{"compound": "interfacial Ni in the Mo(110)/N-TiN(111) coincidence interface (N-terminated TiN)", "system": "A = 0.98 nm² per solute, coincidence lattice of 14:13 surface meshes, azimuthal rotation 0.8°, TiN strained by 0.2% and -2.7%", "method": "DFT-r2SCAN", "remark": "this method missed its lab check; an idealized interface, with no sites tried inside the TiN; the fracture surfaces are metastable", "Rice-Wang change in work of separation per solute atom, solute on the Mo fracture surface (negative if embrittling) [eV]": -0.56, "change in work of separation per unit area (solute on the Mo fracture surface) [J/m²]": -0.09}
{"compound": "CoCp(CO)2 adsorbed on Co/Si-terminated CoSi(100) precovered with 14.1 Si per nm²", "system": "cell cross-section 1.56 nm^2", "method": "optB88-vdW//rev-vdW-DF2", "remark": "the same calculation in rev-vdW-DF2 missed its lab check on clean surfaces; the surface itself rearranges", "adsorption energy, with more negative values meaning stronger binding [eV]": -1.41, "adsorption energy difference from the bare surface (positive if weaker) [eV]": 0.86}
{"compound": "splitting of surface-bound SiHN(C(CH3)(NCH3))(CH3) into surface-bound SiN(C(CH3)(NCH3))(CH3) and one hydrogen adatom on the CoSi2(110) face terminated by both cobalt and silicon", "method": "rev-vdW-DF2", "remark": "not checked against measurements", "surface reaction energy ΔE, each adsorbate in its own cell [eV]": -0.40}
{"compound": "β-trisilicon tetranitride", "system": "complex formed by a substitutional carbon impurity at the silicon site and a substitutional carbon impurity at the silicon site, N↑ − N↓ equivalent to 1 μB at q = +1 and 0 μB at q = 0, higher-lying local minimum at q = +1", "method": "HISS", "remark": "the pair isn't bound at some charges; such values missed their lab check", "PL FWHM (0 K, electron capture, initial charge +1) [eV]": 0.68}
{"compound": "Al2O3(s)", "space_group": "R-3c", "system": "etch reaction 1/2 Al2O3(s) + 3 HCl(g) + NMe3(g) → AlCl3(NMe3)(g) + 1.5 H2O(g)", "method": "rev-vdW-DF2//r²SCAN+rVV10", "remark": "only r2SCAN+rVV10 has a lab check's verdict", "net reaction energy per atom removed [eV]": -0.42}
{"compound": "gaseous Co(CO)(NO)(N2)", "system": "name: carbonyl(dinitrogen)(nitrosyl)cobalt", "method": "binary-encounter-Bethe (BEB) theory on Hartree-Fock orbitals with an ωB97M-V threshold", "remark": "not checked against measurements; its ionization threshold is unsure; spin-contaminated", "electron-impact ionisation rate coefficient for Maxwellian electrons at kT = 2 eV [m³/s]": 4e-16, "electron-impact ionisation rate coefficient for Maxwellian electrons at kT = 3 eV [m³/s]": 2.2e-15, "electron-impact ionisation rate coefficient for Maxwellian electrons at kT = 5 eV [m³/s]": 1.2e-14}
{"compound": "the reaction 3 MoO2Br2(g) + 12 SiH3Cl(g) → MoSi2(s) + 2 MoOBr3(g) + 6 SiCl2(g) + 4 SiO(g) + 18 H2(g)", "method": "optB88-vdW//rev-vdW-DF2", "remark": "this method missed its lab check, putting depositions too far uphill", "electronic energy of reaction [eV]": 12.32, "reaction free energy ΔG(T = 200 °C, p_i = 1 bar for each gas) [eV]": 2.35, "reaction free energy ΔG(T = 300 °C, p_i = 1 bar for each gas) [eV]": 0.48, "reaction free energy ΔG(T = 400 °C, p_i = 1 bar for each gas) [eV]": -1.40}
{"compound": "TiN(111), with a full layer of NH in the places of the next N", "system": "reaction N-H* + Si2Cl6 → N-Si(SiCl3)Cl2* + HCl (first ligand exchange; SiCl3 = trichlorosilyl), periodic surface cell, 0.93 nm²", "method": "transition-state theory on RPBE//r²SCAN+rVV10", "remark": "r2SCAN+rVV10 missed its lab check on barriers; a lower path may exist", "log10(rate/s⁻¹) per free site from the gas at 1 Torr, 100 °C": -32.2, "log10(rate/s⁻¹) per free site from the gas at 1 Torr, 200 °C": -25.5, "log10(rate/s⁻¹) per free site from the gas at 1 Torr, 300 °C": -21.1, "log10(rate/s⁻¹) per free site from the gas at 1 Torr, 400 °C": -18.0}